intermetallic Sc₂AgGa in P4/mmm, tetragonal
functional: r2SCAN meta-GGA
a-axis length: 3.330 Å
unit cell dimension c: 6.968 Å

magnesium vanadium iodide (Mg₂VI₆) in C2/m, monoclinic
functional: MACE-MPA-0+D3(BJ) (machine-learned potential)
V/N: 33.5 Å³/atom

intermetallic MgIn₈ in I4/mmm, tetragonal, Zn on the Mg site, 1-in-4 replacement
functional: SOGGA
remark: doubtful
mean density of states in a window of roughly ±0.4 eV centred on E_F: 0.470 states/eV per atom

intermetallic Mg₅Pd₄Ni in P4/mmm, tetragonal
functional: DFT (PBEsol)
lowest optical phonon frequency at Γ (imaginary shown as negative): 61.04 cm⁻¹

Tb2Fe2CSi2 in C2/m, (010) surface, 5.8 Å film
functional: PBEsol+DMFT
largest screened d-shell local moment in the paramagnetic phase: 0.569 μB
largest instantaneous d-shell moment m_inst: 1.808 μB
quasiparticle mass renormalization: 1.419

cesium beryllium bromide (CsBeBr₃) in Cmc2₁, orthorhombic, Te on the Br site (next to 2 Be), 1-in-18 replacement
functional: HSE06 hybrid DFT
calculated largest energy gap near the Fermi level: 3.060 eV
calculated E_LUMO − E_HOMO: 1.809 eV
total magnetic moment per cell: 1 μB
largest on-site spin moment: 0.584 μB

cesium sodium zinc sulfide (CsNaZnS₂), (001) surface slab, thickness: approx. 8 Å, indexing: ordered cell, substitution: Se for outermost S
functional: HSEsol
electron affinity χ: 2.25 eV

gahnite (zinc aluminate), Mo on the Al site, 1-in-8 replacement
functional: DFT (PBEsol)
energy of substitution: 5.22 eV

Hf6MnZn5 in Immm, (001) surface, 20.5 Å film
functional: HSE06 hybrid DFT
remark: doubtful: it includes the strain energy of another functional's geometry
surface energy: 1.90 J m⁻²

Cu3Zn in Pm-3m, (111) surface, 8.4 Å film
functional: MACE-MPA-0 (machine-learned potential)
surface energy: 1.08 J m⁻²

FeMnPtPd₂Ni₃ in Pm, monoclinic
functional: r2SCAN meta-GGA
Poisson's ratio (Voigt–Reuss–Hill average): 0.311
polycrystalline P-wave velocity: 5.133 km s⁻¹
transverse elastic wave velocity in the polycrystal: 2.687 km s⁻¹
Debye temperature (elastic): 379.4 K

InGa₄N₂As₃(112̄0) slab in R3m, rhombohedral, 3.7 Å thin film
functional: DFT-LDA
electron affinity χ: 3.79 eV